Simulation summary

compound	symmetry	case	functional	remark	result
wurtzite-derived Mg2SbN3	-	gap: HSE06, wavelength: 193, period: 100, width: 30, height: 150	r²SCAN with the gap of HSE06, with independent particles	-	film refractive index at 193 nm 2.71; film k at 193 nm 0.96
Ag2Hg2AsI3	P-4m2	-	HSE	-	calculated band gap 1.08 eV
AlBa2LiSi2	Ibam, orthorhombic	-	r²SCAN	-	ρ 3.79 g/cc; E_compound − E_competing phases -33 meV per atom; crystal binding energy relative to isolated atoms 3.57 eV per atom; density of states at the Fermi level 0.08 per eV per atom
WAl2CN2	P3m1, trigonal	-	r²SCAN	-	average volume per atom 10.5 Å³/atom
Si2C	P4_2/ncm, tetragonal	-	r²SCAN	-	bulk modulus B 153 GPa
AlMg2BiTe2 (01-13)	P3m1, trigonal	-	r²SCAN+rVV10	-	surface energy per unit area 0.55 J/m^2
CaIn2P2	P63/mmc	-	r²SCAN+rVV10	-	magnetization M 0.00 μB/atom
Nb2Ni	I4/mcm	-	r²SCAN, at 300 K with vibrations	-	mean atomic volume at T = 300 K (r²SCAN, lattice vibrations included) 15.68 Å³/atom
Be2ScSbO6	R-3	-	r²SCAN, Reuss's bound at 300 K	-	BR (300 K, r2SCAN) 184.7 GPa
Ga2MnS4	I-4, tetragonal	-	HSE	without scattering by spins	lattice contribution to the a-axis thermal conductivity at 300 K (HSE06 + BTE) 10.26 W/m·K; κph,b (300 K, HSE06 BTE) 10.26 W/m·K; component of the lattice thermal conductivity tensor along c at 300 K (DFT-HSE06, BTE) 14.75 W/m·K; average lattice thermal conductivity without isotope scattering at 300 K from the Boltzmann transport equation using HSE06 11.89 W/m·K; lattice thermal conductivity along the most conductive direction at 300 K from the Boltzmann transport equation with HSE06 14.75 W/m·K
NiFe2AlTe2	P63/mmc	-	r²SCAN	-	formation energy from the elements -0.22 eV per atom
MoVN2 (20-23)	P-6m2, hexagonal	-	r²SCAN	-	surface energy per unit area 2.50 J/m^2